## HfZrC (space group Pmn21), Ta(Hf) defect, 1 in 8
r2SCAN+SOC results
remark: doubtful: it includes the strain energy of another functional's geometry
substitutional energy: 0.2 eV

## dinickel germanide (space group P63/mmc), (11-20) facet, 4.0 Å film
MACE-MPA-0 (machine-learned potential) results
E_surf: 1.3 J/m2

## rutile-type silica, (110) facet, 14.8 Å film
DFT (PBE) results
remark: doubtful: it includes the strain energy of another functional's geometry
E_surf: 1.2 J/m2
experiment: SiO2 (phase not stated): mean surface energy 0.287 J/m² (surface free energy in vacuo)

## rock-salt PbSe (space group Fm-3m), S substituting for Se, 1 in 16
DFT (PBEsol) results
substitutional energy: 0.0 eV